First-principles data

InAlN2 [P3m1], +2.25% uniaxial strain along [1-100], other dimensions held / GW (G0W0 from PBE) / calculated band gap E$_g$ 1.7 eV; vs measured: Al0.5In0.5N (alloy, wurtzite, P63mc): optical gap = 2.56 eV (film, sputtered on sapphire, degenerate n-type 10^20-10^21 cm-3, Burstein-Moss shifted)
NbHf$_5$C$_3$N$_3$ [P3m1] / PBE / theoretical density 12.33 g cm⁻³ / average nearest-neighbour interatomic distance 2.275 angstrom / lattice constant a 3.233 angstrom / cell parameter along the c axis 15.82 angstrom / average distance from the Hf site to its 6 nearest neighbors 2.289 angstrom
MnPt$_2$Ni$_9$ [P4/mmm] / MACE-MPA-0 (machine-learned potential) / lowest zone-center optical phonon frequency (negative if imaginary) 80.86 1/cm
BiLiCl$_4$, isolated sheet / HSE06@PBE / calculated band gap E$_g$ 3.8 eV
thenardite (Na$_2$SO$_4$) [Fddd] / WC / calculated band gap E$_g$ 5.0 eV
cotunnite-type SrH2 [Pnma], -2.4% biaxial strain in the (001) plane / HSE06@PBE / calculated band gap E$_g$ 4.2 eV
cubic AlLaO$_3$ [Pm$\bar{3}$m] / PET-OMAD-S (machine-learned potential) (remark: without LO-TO splitting) / ω$_{max}$(Γ) 650 1/cm
GeO$_2$ [I4$_1$/amd] / PBE / calculated band gap E$_g$ 2.4 eV; vs measured: GeO2 (rutile, P42/mnm): band gap = 4.68 eV
FeMnCaP$_2$ [I$\bar{4}$m2] / PBEsol / theoretical density 4.993 g cm⁻³ / average nearest-neighbour interatomic distance 2.359 angstrom / lattice constant a 3.829 angstrom / cell parameter along the c axis 9.654 angstrom / average distance from the P site to its 4 nearest neighbors 2.192 angstrom
ZnCdSn2O6 [R3] / PBEsol / V/N 12 Å³ per atom
Bi2RuFeO6 [Pmm2] / AM05 (remark: doubtful) / calculated band gap E$_g$ 0.0 eV
RuBiO$_3$ [R3m] / PBE / density of states N(E) averaged over approximately E$_F$ ± 0.4 eV 0.620 states/eV per atom